Simulation summary

| formula | space group | case | theory | remark | result |
|---|---|---|---|---|---|
| gamma′-TiCo₃ | - | (110) plane strained biaxially by -1.2% | LAK | doubtful | average DOS within approximately ±0.2 eV of the Fermi level 0.711 states/eV per atom; average Fermi velocity 2.950 10⁵ m/s; electron spin polarization in an energy window around EF -92.16 %; max. atomic spin moment ms 1.427 μ_B |
| Sc₂PC | R3̄m | at the lattice parameters of Sc₂PO | GGA-PBEsol | - | average DOS within approximately ±0.2 eV of the Fermi level 0.513 states/eV per atom; average Fermi velocity 5.070 10⁵ m/s; free-carrier plasma energy averaged over all directions 5.302 eV; intraband plasma frequency ωp (E ∥ ab) 5.520 eV; c-axis Drude plasma frequency 4.838 eV; directionally averaged resistivity–mean free path product 10.02 10⁻¹⁶ Ω m² |
| BaPdSi2 | R-3m | - | HSE06 | - | average DOS within approximately ±0.2 eV of the Fermi level 0.303 states/eV per atom; average Fermi velocity 6.375 10⁵ m/s |
| C54 TiGe2 | Fddd | -1.5% uniaxial strain along [001] | SCAN | - | average DOS within approximately ±0.2 eV of the Fermi level 0.323 states/eV per atom; E_strain 3.381 meV per atom; stress along the uniaxial loading direction (positive for tension) -4.378 GPa |